YNiO3 [Pm-3m], at 3 GPa by PBE → volume per atom 10 Å³/atom
hexagonal Mg2Ni by SevenNet-l3i5 (machine-learned potential) → E_f -0.2 eV/atom [expt.: formation enthalpy -51.9 kJ/mol]
NbS8Ta [P422, No. 89] by PBEsol → c33 176.3 GPa, c44 42.59 GPa
TaNbN2 [C2/m], +1.5% shear strain between [001] and [010] by r2SCAN → mean nearest-neighbour (NN) spacing 2.137 Å, min. Nb–1NN distance 2.182 Å, d_max from Nb to its first coordination shell 2.373 Å
Ga2InO6Y [P-3m1, No. 164], (0001)-plane biaxial strain: -1.5% by PET-OMAD-S (machine-learned potential) → strain-induced change in total energy 4.253 meV atom⁻¹, mean in-plane stress σ∥ (positive = tensile) -3.931 GPa
VPBr, sheet, +2% biaxial strain in its plane by PBEsol (remark: doubtful) → total magnetic moment per atom 0.0 μB/atom
FeMgO2 [Pmmm, No. 47], (001)-plane biaxial strain: +0.5% by PBE (remark: doubtful: the result may have an error that comes from the set-up or the analysis) → largest local magnetic moment (spin contribution) 3.269 Bohr magnetons
Fe7N2Ni [P4/mmm, No. 123] by SevenNet-l3i5 (machine-learned potential) → softest optical mode frequency at q = 0 (negative if unstable) 25.03 cm⁻¹
VSeTe, sheet, on the lattice of MoSeTe by HSE06 → total magnetic moment per atom 0.3 μB/atom
3R-MoS2 [R3m], +0.8% uniaxial strain along [11-20] by r²SCAN+rVV10 (remark: doubtful) → me* 0.65 mₑ [expt.: MoS2 (P63/mmc): electron mass 0.85 m_e (approximate, electron-doped surface layer, density of order 1e13 cm-2, ARPES)]
N4Nb3Ti [P-6m2, No. 187] by PET-MAD-S 1.6 (machine-learned potential) → volume per atom 11 Å³/atom
HfN4Nb2Ta [P2/m, No. 10], at 10 gigapascals by SCAN → volume per atom 11 Å³/atom